Formula  Symmetry  Case  Theory  E_vac − E_F [eV]  measured
Nb₃V₄Sn₂  P3̄m1, trigonal  (112̄0) surface, 4.5 Å thin film  LDA  4.1  -
Ti₅WGe₂Si₂  Cmmm, orthorhombic  (010) surface, 6.5 Å thin film  r²SCAN  3.9  -
Hf₃NbCN₂  Imm2, orthorhombic  (010) surface, 11.3 Å thin film  HSE06  3.1  -
rubidium  I4/mmm, tetragonal  (001) surface, 10.7 Å thin film  WC  0.7  Rb (bcc, Im-3m): work function = 2.09 eV
Pd2NiSb6  P-31m  (10-10) surface, 22.9 Å film  BEEF-vdW  4.8  -
VMo₄  R3̄m, rhombohedral  (0001) surface, 17.9 Å thin film  PBEsol  4.0  -
Y₃Au₂Ge₄  C2/m, monoclinic  (010) surface, 6.6 Å thin film  LDA  4.0  -
HfCuSi2  -  (100) film, about 7 Å thick, with Ag for the outermost Cu  r²SCAN  4.5  -
Zr₃Ta₂C₅  C2/m, monoclinic  (100) surface, 14.0 Å thin film  PBEsol  4.6  -
ScPdCuSn  F4̄3m, cubic  (110) surface, 9.1 Å thin film  MVS  4.2  -
MoPd₅  -  film, in (101̄0) orientation,, thickness ≈ 8 Å, indexed as {11-20} in the underlying hexagonal cell, Ni substituted for the outermost Pd  PBEsol  4.9  -
Au₅Ag₄In₂  Pbam, orthorhombic  (010) surface, 9.3 Å thin film  HSE06  4.5  -